r2SCAN meta-GGA gives ZrW5Mo6 (space group Immm) a free-carrier plasma energy without interband screening of 6.14 eV, a lowest of the three principal unscreened plasma energies of 5.84 eV, a ħω of the lowest plasmon of 15.25 eV, a quasi-static Q_LSPR (−ε_1/ε_2) at 633 nm of 0.08, a fraction of incident sunlight absorbed by an opaque specimen of 35 % and a VLT (10 nm film) of 18 %.
r2SCAN meta-GGA gives tetragonal HfCoRh2 (space group P4/mmm) a Hf 5d projected DOS at the Fermi level (states/eV per Hf atom) of 0.25, a Co 3d projected DOS at the Fermi level (states/eV per Co atom) of 0.58 and a Rh 4d projected DOS at the Fermi level (states/eV per Rh atom) of 0.39.
r2SCAN meta-GGA gives tetragonal CaSnN2 (space group I-42d) a minimum Sn–N interatomic distance of 2.07 Å and a minimum Ca–N interatomic distance of 2.40 Å.
r2SCAN+rVV10 predicts that orthorhombic Ge2Te2S (space group Cmc21) (remark: elastically unstable) has an elastic modulus c11 of 65.4 GPa, an elastic modulus c12 of 30.4 GPa, an elastic modulus c13 of 28.6 GPa, an elastic modulus c22 of 58.8 GPa, an elastic modulus c23 of 27.2 GPa and an elastic modulus c33 of 64.6 GPa.
r2SCAN+rVV10 predicts that orthorhombic RbKSbF5 (space group Cmcm) has a m_e* of 1.40 mₑ.
r2SCAN meta-GGA predicts that tetragonal YRh2Bi (space group P4/mmm) has a magnetic polarization J of 0.074 T and a P(E_F) of -2 %.
r2SCAN+rVV10 gives triclinic C9H13ClN2O5 (space group P-1) a 2p-projected electron count per C site in the occupied bands of 2.8, an occupied C 2p band center relative to the valence band maximum of -4.67 eV, a 1s-projected electron count per H site in the occupied bands of 0.7, an occupied H 1s band center relative to the valence band maximum of -5.45 eV, a 2p-projected electron count per O site in the occupied bands of 4.7 and an occupied O 2p band center relative to the valence band maximum of -2.70 eV.
r2SCAN meta-GGA gives RuRhPt2 (space group Cm) a free-carrier plasma energy without interband screening of 6.42 eV, a lowest of the three principal unscreened plasma energies of 4.15 eV, a quasi-static Q_LSPR (−ε_1/ε_2) at 633 nm of 1.1, a fraction of incident sunlight absorbed by an opaque specimen of 18 %, a VLT (10 nm film) of 11 % and a width of the hyperbolic region of 0.00 eV.
r2SCAN+rVV10 shifted to the HSE06 gap gives Tl3SmHo2S6 (space group C2/m) (remark: 4f levels left out) a calculated optical absorption onset relative to E_g of 1.05 eV, a direct-transition absorption onset at α = 10 × 10⁴ cm⁻¹ of 3.67 eV, a linear absorption coefficient (direct transitions, 589 nm) of 0.00 per μm and an ideal solar cell efficiency η (thickness L = 0.5 μm, direct absorption) of 2.0 %.
r2SCAN meta-GGA predicts that cubic Laves phase PrMg2 has an average atomic basin volume of praseodymium from Bader analysis of 30.6 Å3 and an average atomic basin volume of magnesium from Bader analysis of 26.1 Å3.
r2SCAN meta-GGA predicts that MgNi4P2 (space group P42/mnm) has an ε″ (interband, 3 eV) of 10 and an ε″ (interband, 5 eV) of 5.9.
r2SCAN meta-GGA gives trigonal CaAgGaF6 (space group P-31c) a B/G ratio of 3.33, a longitudinal speed of sound of 4.03 km s⁻¹, a transverse sound velocity of 1.86 km s⁻¹, a mean sound velocity v_m of 2.10 km s⁻¹, a Debye characteristic temperature of 257 K and a minimum lattice contribution to the thermal conductivity of 0.73 W/m-K.